First-principles data

[rev-vdW-DF2] Al(CH3)3F(a) → Al(CH3)2F(a) + CH3(a), RuAl(110), Al/Ru termination (remark: this method missed its lab check; a bond is so stretched that an adsorbate may be little more than its pieces): activation barrier from the adsorbed reactant = 0.08 eV
[harmonic transition-state theory on r2SCAN+rVV10//rev-vdW-DF2] the reaction HCl* → Cl* + H* on Al-terminated Al3Ti(110) precovered with 11.4 Cl per nm², 1.4 nm² cell (remark: the same calculation in rev-vdW-DF2 missed its lab check on clean surfaces' barriers; the surface itself rearranges; the layer rearranges into a lower form than its reference; an adsorbed state may be short-lived; the layer has a lower arrangement that the search missed; counts from the reactant's rearranged layer; the top may be too high, as its layer is in a higher form than the reactant's; may include a further rebuilding of the surface): log10 of the forward rate constant in s⁻¹ (200 °C) = 5.7, log10 of the forward rate constant in s⁻¹ (300 °C) = 6.7, log10 of the forward rate constant in s⁻¹ (400 °C) = 7.3, log10 of the backward rate constant in s⁻¹ (300 °C, per site at unit coverages) = 1.1
[PBEsol on HSE06 geometries] low quartz (O2Si), Hf-for-Si substitution next to a B-for-Si substitution, charge 0, spin 1/2, about C1 symmetry, nucleus: Si with 4 O at 1.60 to 1.62 Å, 3.35 Å from the atom with the most spin (remark: the isotropic part lacks core polarization): isotropic ²⁹Si hyperfine coupling a = 1.04 MHz, axial ²⁹Si hyperfine coupling b (A∥ = a + 2b) = -0.30 MHz
[harmonic transition-state theory on r2SCAN+rVV10//rev-vdW-DF2] the reaction W(CH3)6* → W(CH3)5* + CH3* on Si-terminated tetragonal WSi2(112) precovered with 14.5 Si per nm², 1.24 nm² cell (remark: the same calculation in rev-vdW-DF2 missed its lab check on clean surfaces' barriers; an adsorbed state may be short-lived; the search may have missed a lower arrangement of the layer; may be too fast, as any rise to the separated fragments isn't counted): log10 of the forward rate constant in s⁻¹ (200 °C) = 6.6, log10 of the forward rate constant in s⁻¹ (300 °C) = 8.0, log10 of the forward rate constant in s⁻¹ (400 °C) = 8.9
[r2SCAN+rVV10] Ru(0001) with 4.0 O per nm² on its terrace, etch step *RuO3 + *O → RuO4(g) (the Ru is an adatom, and takes O from the terrace), 1.01 nm² cell (remark: a structure isn't fully relaxed; other bonds change too; the saddle may be that of another motion): zero-point correction to the activation barrier = -0.02 eV
[r2SCAN+rVV10] dimerized Si(100) (2×1) fully covered by OH/H pairs, one per dimer, with the OH groups in line along one side of the row, C atom (in C12H31MoN4; bonded to 3 H and N; C-N 1.47 Å; one of 2 alike) of reacted Mo(NtBu)2(NMe2)2 (turned into C12H31MoN4 (with H from the slab, on O)), coverage 0.42 per nm² (remark: the surface is metastable, as it has a lower form; other products may be lower): bond length C-H = 1.09 Å, height above the adsorbate-free surface's top heavy atom = 0.4 Å
[LAK on r2SCAN geometries] amorphous In-Ga-Zn-O (In:Ga:Zn = 2:3:1), Ga atom (neighbours O at 1.83, 1.90, 1.91 and 1.94 Å; H at 1.74 Å; nearest metal In at 3.08 Å; 1.74 Å from the defect) at an O vacancy holding one H (charge +1; as H on metal; the missing O was bonded to 2 In and 2 Ga; nearest metals In at 2.1 Å, Ga at 2.2 Å, Ga at 2.4 Å, In at 2.5 Å and Zn at 2.9 Å) (remark: such values missed their lab check; a learned potential made the glass): quadrupole coupling C_Q of ⁷¹Ga = 22.8 MHz, field-gradient asymmetry η = 0.24
[HSE06 ΔSCF on r2SCAN+rVV10 geometries] hydroxyl-terminated hexagonal La2O3(0001) with a surface OH density of 10.0 nm⁻², C atom (in C6H18N3Zr; bonded to 3 H and N; one of 6 alike) of the adsorbed product of the step O-H* + Zr(NMe2)4 → O-Zr(NMe2)3* + HNMe2, coverage 0.83 per nm² (remark: not checked against measurements; one of several forms of this termination; the surface is metastable, as it has a lower form; the product may have lower forms; a little less sure, as it converged slowly): core-level C 1s binding-energy shift (relative to C bonded to 3 H and N in gaseous Zr(NMe2)4, a mean over 8 such atoms) = -1.93 eV
[optB86b-vdW on r2SCAN geometries] cubic AuAl2 intermetallic (space group Fm-3m), Pd-for-Au substitution, rich limits set by the pure elements or spontaneous vacancies, ignoring other compounds (remark: not checked against measurements): solution energy (Au-rich, Pd from bulk Pd) = -0.63 eV, solution energy (Al-rich, Pd from bulk Pd) = -1.95 eV
[ωB97M-V//r2SCAN+rVV10] β-Si3N4 (0001) surface with NH2 and NH densities of 6.0 and 6.0 nm⁻², respectively, reaction N-H* + HfCl4 → N-HfCl3* + HCl (first ligand exchange), 1.50 nm² cell (remark: not checked against measurements): adsorption energy before reaction (negative if bound) = -1.43 eV
[r2SCAN+rVV10] zinc blende AlN with In on 4.17% of the cation sites and Gd on 4.17% of the cation sites, stress-free, one quasi-random Al44In2Gd2N48 cell (remark: not checked against measurements): energy relative to the wurtzite phase = 47.9 meV per formula unit
[BEEF-vdW + harmonic transition-state theory on rescaled rev-vdW-DF2 geometries and vibrations] carbon in-diffusion at the ferromagnetic nickel(111) surface, 2.1 C atoms/nm², from its most stable site on the surface to that up to 2.15 Å deep (remark: the same calculation in rev-vdW-DF2 missed its lab check): log10 of the rate constant in s⁻¹ (200 °C) = 5.3, log10 of the rate constant in s⁻¹ (300 °C) = 6.7, log10 of the rate constant in s⁻¹ (400 °C) = 7.6
[r2SCAN] tetragonal O4SiZr (space group I4_1/amd), zirconium–oxygen divacancy, charge 0: Bader charge of O (one atom 2.3 Å from the defect's centre) = -1.45 e, Bader charge of O (one atom 2.4 Å from the defect's centre) = -0.79 e, Bader charge of O (mean over 3 atoms 2.5 Å from the defect's centre) = -1.45 e, Bader charge of Si (one atom 2.9 Å from the defect's centre) = 3.19 e, Bader charge of Zr (one atom 3.0 Å from the defect's centre) = 2.74 e, Bader charge of O (one atom 3.0 Å from the defect's centre) = -0.84 e
[PBEsol on HSE06 geometries] 4H-SiC (space group P63mc), Be on Si's site next to F on C's site, 4H polytype, charge 0, spin 1/2, on the hexagonal site of Si and the quasi-cubic site of C, about C1 symmetry, nucleus: Si with 4 C at 1.88 to 1.89 Å, 2.91 Å from the atom with the most spin (remark: this charge is never the stable one): net spin on the atom (in its Voronoi cell) = 0.023 electrons
[rev-vdW-DF2] pristine (0001) facet of Ti, ordered monolayer of the amine C10H6F17N (R-NH2 → RNH2*, R = 1H,1H,2H,2H-perfluorodecyl), 2.25 molecules per nm², 1 per cell (remark: r2SCAN+rVV10's magnetism here may be an artefact; without spin, though the layer may be magnetic): number of gauche bonds in the tails = 0 per cell, mean number of bonds to the surface = 1 per molecule, bond length from the molecule's N to the surface's Ti = 2.23 Å
[r2SCAN on HSE06 geometries] m-O2Zr, O vacancy defect next to a Si-for-Zr substitution, charge -1, spin 1/2, on the O site with 3 Zr at a mean 2.09 Å, about C1 symmetry, nucleus: Zr with 7 O at 2.04 to 2.29 Å, 3.41 Å from the atom with the most spin: quadrupole coupling eQVzz/h of ⁹¹Zr = -21.1 MHz, net spin on the atom (in its Voronoi cell) = 0.013 electrons
[HSE06-D3(BJ)//r2SCAN+rVV10 with a ωB97M-V cluster correction] Cl-terminated Si0.5Ge0.5(100)-(2×1) surface with one Cl per dimer atom, etch step (*Si)GeCl3 + Cl(g) → *Si• + GeCl4(g) (Cl• breaking the last Ge-Si back bond, from the Ge side; once the site has reacted with 2 Cl2), at a site where one Ge atom starts bonded to Cl at 2.17, Cl at 2.18, Cl at 2.19, Si at 2.53 Å, 1.22 nm² cell (remark: not checked against measurements; includes the strain of a crowded layer; one random arrangement of the alloy): desorption energy of the gaseous product = 0.41 eV
[transition-state theory with Eckart tunneling on PW6B95-D3(BJ)//ωB97X-D3(BJ) (ωB97X-V for some structures)] homogeneous gas-phase protolytic reaction between WH2(O)F2 and H2 producing WH3(O)F and HF (remark: the same calculation in ωB97M-V missed its lab check on rates): log10 of the rate constant in cm³ molecule⁻¹ s⁻¹ (100 °C, high-pressure limit) = -28.0, log10 of the rate constant in cm³ molecule⁻¹ s⁻¹ (200 °C, high-pressure limit) = -24.6, log10 of the rate constant in cm³ molecule⁻¹ s⁻¹ (300 °C, high-pressure limit) = -22.5, log10 of the rate constant in cm³ molecule⁻¹ s⁻¹ (400 °C, high-pressure limit) = -20.9
[DD-r2SCAN] wurtzite GaN (space group P63mc), B on Ga's site next to a vacancy of N, net spin 0 μB at charge +3 and 1 μB at charge +2 (remark: one charge is never the lowest (negative U); such values missed their lab check): emission width at 0 K (electron capture at charge +3) = 0.41 eV
[r2SCAN on r2SCAN+rVV10 geometries] pristine molybdenum (110) substrate, C atom (bonded to O and 3 C; C-O 1.42 Å, C-C 1.53 Å) of intact adsorbed Hf(OtBu)4, coverage 0.65 per nm²: Bader charge of C (ground state) = 0.60 e
[r2SCAN+rVV10] (010)-cut slab of θ-Al2O3 (C2/m) with 10 cationic layers and vacuum on both sides, indexed on a 11.8 × 2.9 × 5.6 Å cell, with 6 H2O taken up on each face per 64 Å² cell (remark: not checked against measurements): energy relative to the bulk α (corundum, R-3c) phase and free H2O at 0 K = 5.0 meV per cation, energy of the crystal that it was cut from relative to the bulk α (corundum, R-3c) phase = 76.9 meV per cation
[r2SCAN] amorphous In-Ga-Zn-O (In:Ga:Zn = 2:1:2), O atom (of a hydroxyl; neighbours Zn at 1.97 Å (which has 4 O), In at 2.10 Å (5 O); H at 0.974 Å; 0.97 Å from the defect) at an O vacancy holding two H (charge +2; as one H on metal and a hydroxyl; the missing O was bonded to 3 In and 1 Zn; nearest metals Zn at 1.9 Å, In at 2.1 Å, In at 2.2 Å, Ga at 3.7 Å and In at 3.8 Å) (remark: such values missed their lab check; a learned potential made the glass; the sign means little, as η is near 1): quadrupole coupling C_Q of ¹⁷O = 6.36 MHz, field-gradient asymmetry η = 0.94
[BEEF-vdW on rev-vdW-DF2 geometries] pristine (111) facet of Rh, ordered monolayer of the thiol C11H25NS (R-SH → RS* + ½ H2, R = 11-aminoundecyl), 4.6 molecules per nm², 2 per cell (remark: not checked against measurements): reaction energy per molecule (from the uncoated surface and the gas, negative if favourable) = -2.14 eV, work function of the uncoated surface = 5.36 eV
[HSE06 on r2SCAN geometries] Si-doped GaAlAs2 (P-4m2, 1.4×10²¹ cm⁻³, 12.5% of Al sites substituted), ordered alloy, periodic array of neutral dopants, at the undoped r2SCAN lattice, no spin-orbit coupling (remark: not checked against measurements): energy of the conduction valley at Γ relative to the band edge (undoped host) = 0.049 eV, change on doping in the energy of the conduction valley at Γ relative to the band edge = -0.078 eV, energy of the conduction valley at 0.94 of the way from Γ to M relative to the band edge (undoped host) = 0.254 eV, change on doping in the energy of the conduction valley at 0.94 of the way from Γ to M relative to the band edge = -0.014 eV